DFT results

Within DFT-r2SCAN, Na2HoF5 in C222 is found to have a ρ of 4.50 g/cc and a ΔE vs. competing phases of 76 meV atom⁻¹.

Within r²SCAN+rVV10, orthorhombic intermetallic IrZn2 in Cmcm is found to have a ρ of 13.27 g/cc, a ΔE vs. competing phases of -15 meV atom⁻¹, an E_coh per atom of 3.94 eV/atom and a DOS at the Fermi level of 0.20 per eV per atom.

Ti7MoN8 in Fm-3m was studied in DFT-r2SCAN, where its ρ equals 5.91 g/cc, its E_coh per atom equals 6.53 eV/atom and its DOS at the Fermi level equals 0.403 per eV per atom.

Sc2VRu3 in P63/mmc was studied in DFT-r2SCAN, where its ρ equals 7.68 g/cc, its ΔE vs. competing phases equals 96 meV atom⁻¹, its E_coh per atom equals 5.73 eV/atom and its DOS at the Fermi level equals 0.85 per eV per atom.